According to r2SCAN+rVV10, a free-standing slab model of the anatase (I41/amd) TiO₂ (101) surface containing 6 cation layers ((2×1) surface supercell, unpassivated, 2 Al_Ti + 1 V_O per 39 Å², dopants in the top cation layer) (remark: this method missed its lab check) has a segregation energy from the film's middle (negative if favorable) of -0.149 eV per Al.